According to r2SCAN+rVV10+SOC, Nb substituting for Ta in Ta3W2Mo3 (space group R-3m) (1 in 12) has a substitution energy of 0.17 eV.
At the hybrid DFT (HSE06) level, the Y3IrPd2Al3(10-10) surface (space group P-62m) (18.1 Å thick layer) shows a density of states within about 0.2 eV of the Fermi level of 0.487 states/eV per atom.
According to DFT-PBEsol, the neutral tantalum vacancy (Vac_Ta) (site 1 of 2) in HfTa4VC4 (space group P2/m) (supercell of 30 atoms) (remark: doubtful: it relaxed to a cell whose proportions differ from the given one's by over 8%) has a density of states within about 0.4 eV of the Fermi level of 0.386 states/eV per atom.
At the DFT (r2SCAN) level, IrNi6CuAg4 (space group Imm2) (remark: doubtful) shows an energy of mixing from IrNi6Cu5 and IrNi6Ag5 in the Immm structure of 30.33 meV/atom.
At the DFT (r2SCAN) level, Au substituting for Ti in L12 TiPt3 (space group Pm-3m) (25% Au) shows a density of states within about 0.4 eV of the Fermi level of 0.575 states/eV per atom.
According to hybrid DFT (HSE06), Pb3O4 (space group Pbam) has a calculated widest gap near the Fermi level of 1.899 eV and a calculated gap between filled and empty levels of 1.899 eV. As measured, Pb3O4 (red lead, P42/mbc) has a band gap of 2.14 eV.
According to hybrid DFT (HSE06), a neutral Ga vacancy (site 7 of 8) in Mo8Ga40Ge (space group R-3) (49-atom cell) has a calculated gap between filled and empty levels of 0.000 eV.
At the PET-OMat-S+D3(BJ) (machine-learned potential) level, the chalcopyrite CdSiSb2(110) surface (4.5 Å thick layer) shows a surface energy of 0.53 J/m2.
At the r2SCAN+rVV10 level, a neutral interstitial carbon atom (C_i) in TiCuAl6 (space group Cmmm) (relative to the pure elements, supercell of 32 atoms) shows a defect formation energy of 1.80 eV.
At the DFT (r2SCAN) level, a chromium substitutional on palladium (Cr_Pd) in PdTe2 (space group P-3m1) (1 in every 9 substituted) shows a density of states within about 0.4 eV of the Fermi level of 0.428 states/eV per atom, a spin polarisation near the Fermi level of 3.19 %, a net spin moment of the cell of 3.11 μB and a largest spin moment on one atom of 3.217 μB.
According to hybrid DFT (HSE06), the neutral scandium vacancy (V_Sc) (13-fold site) in Sc3Co2Ga (space group P4/mmm) (relative to the pure elements, supercell of 24 atoms) (remark: doubtful: it includes the strain energy of another functional's geometry) has a defect formation energy of 2.99 eV.
According to r2SCAN+SOC, a neutral Pt vacancy (12-fold site) in Pt5InGe (space group P4/mmm) (28-atom cell, from the pure elements) has a defect formation energy of 0.57 eV.
At the DFT (r2SCAN) level, the (100) surface of AuCu3 (space group I4/mmm) (5.6 Å film) shows a surface energy of 1.52 J/m2.
According to HSE12, Ca4AlSn3 (space group C2/c) has a density of states within about 0.4 eV of the Fermi level of 0.170 states/eV per atom.
At the DFT (r2SCAN) level, Cu2CdGeSeS3 (space group Cm) shows a mean distance from Se to its 4 nearest neighbours of 2.475 Å and a mean distance from S to its 4 nearest neighbours of 2.351 Å.
According to hybrid DFT (HSE06), a titanium substitutional on scandium (Ti_Sc) (next to 4 Ag and 6 Ga) in Sc2AgGa2 (space group C2/m) (1 in every 12 substituted) has a density of states within about 0.4 eV of the Fermi level of 0.462 states/eV per atom.